DFT results

Au5ZnBi in P4/mmm
functional: DFT (r2SCAN)
states at the Fermi level: 0.28 per eV per atom

CdNpO2(TeO3)2 in C2/m
functional: r2SCAN+rVV10
distance to the next valence band of its spin: 0.49 eV

Li3PaBr2Cl6 in C2/m
functional: r2SCAN+rVV10
volume: 24.6 Å³ per atom

BiIn4Te3 in I4/mmm
functional: r2SCAN+rVV10
elastic constant (C11): 95.5 GPa
elastic constant (C12): 27.2 GPa
elastic constant (C13): 28.0 GPa
elastic constant (C33): 96.8 GPa
elastic constant (C44): 16.5 GPa
elastic constant (C66): 17.0 GPa

KBaEuWO6 in F-43m
functional: DFT (r2SCAN)
formation energy: -2.79 eV per atom

Cu2TiSb in P4/mmm
functional: DFT (r2SCAN)
states at Fermi level with spin-orbit coupling: 0.42 per eV per atom

EuPdAl4Si2 in P4/mmm
functional: DFT (r2SCAN)
unscreened plasma energy of free electrons: 3.57 eV
least unscreened plasma energy over polarisations: 2.89 eV
lowest plasmon: 15.67 eV
sunlight absorbed by an opaque piece: 46 %
daylight through a 10 nm film: 20 %
width of hyperbolic range: 0.00 eV

PbTcO4Cl in C2/m
functional: r2SCAN with spin–orbit coupling
r2SCAN gap with the coupling: 2.41 eV